Computed values

Compound & Case & Theory & Remark & C_Q (e²qQ/h) of ⁷¹Ga [MHz] & Electric-field-gradient (EFG) asymmetry η \\
\hline
low-density amorphous InGaZnO4 (4.75 g/cm³) & Ga atom (neighbours O at 1.82, 1.83 and 1.89 Å; H at 1.59 Å; nearest metal In at 3.19 Å; 1.59 Å from the defect) at an O vacancy holding one H (charge +1; as H on metal; the missing O was bonded to 2 In and 1 Ga; nearest metals Ga at 1.8 Å, In at 2.3 Å, In at 2.4 Å, Ga at 3.3 Å and Zn at 3.4 Å) & LAK on r2SCAN geometries & such values missed their lab check; a learned potential made the glass & 12.2 & 0.30 \\